First-principles data

formula	symmetry	case	theory	a-axis length [angstrom]	average bond length at the dopant site (8 nearest neighbors) [angstrom]	lattice volume change on a per-atom basis [%]
cubic Mo-Ni compound Mo7Ni	#229	substitutional cobalt impurity at the nickel site, 1/4 substitution	PBEsol	6.185	2.666	0.001